Compound  Space group  Method  Formation energy from the elements [eV per atom]
C4H10N2O  P21/c, monoclinic  r²SCAN+rVV10  -0.35
Rh2CuSi  P4/mmm, tetragonal  DFT (r2SCAN)  -0.53
Ti3V2Ga3  P63/mcm, hexagonal  DFT (r2SCAN)  -0.45
Ce4UO10  I4/m, tetragonal  r²SCAN+U  -3.77
CsK2F3  P-3m1, trigonal  DFT (r2SCAN)  -2.88
K2Np(PO4)2  P-3, trigonal  DFT (r2SCAN)  -2.79
HfTiMnRu  F-43m, cubic  DFT (r2SCAN)  -0.39
ScPd6Cu  Fm-3m  DFT (r2SCAN)  -0.43
Mg2FeRh5B2  P4/mbm, tetragonal  DFT (r2SCAN)  -0.56
Nb2Rh3Pt3  Pmmm, orthorhombic  DFT (r2SCAN)  -0.66
FeCoP2  P21/m, monoclinic  DFT (r2SCAN)  -0.47
CdMn7O12  Im-3, cubic  r²SCAN+U  -1.91